Calculated properties

Within optB88-vdW, MgGeNP (space group No. 156) (under uniaxial strain of +2% in the [112̄0] direction, other dimensions fixed) is found to have a mean electron effective mass of 0.31 electron masses.
Cd6TeS3Se2 (space group Cm) (+0.5% biaxial strain in the (001) plane) was studied in DFT-PBE, where its mean electron effective mass equals 0.08 electron masses.
Al₄TeSe₂S (space group No. 156) was studied in PBEsol+D3(BJ), where its mean electron effective mass equals 0.44 electron masses.
Within DFT-PBE, NbLi₇O₆ (space group No. 146) ((0001) plane strained biaxially by +2%) (remark: doubtful) is found to have a mean electron effective mass of 2.62 electron masses.
W₂SSe₃ (space group No. 12) (+4.5% shear deformation between [010] and [100]) was studied in r²SCAN+D3(BJ) (remark: doubtful), where its mean electron effective mass equals 0.51 electron masses.
Cs₃As (space group No. 225) was studied in mBJ, where its mean electron effective mass equals 0.44 electron masses.
Within r²SCAN+rVV10, half-Heusler CoTiSb (at p = 2 GPa) is found to have a mean electron effective mass of 1.96 electron masses.
SnHfS₄ (space group No. 164) (+0.8% axial strain in the [112̄0] direction) was studied in rev-vdW-DF2 (remark: doubtful), where its mean electron effective mass equals 0.46 electron masses.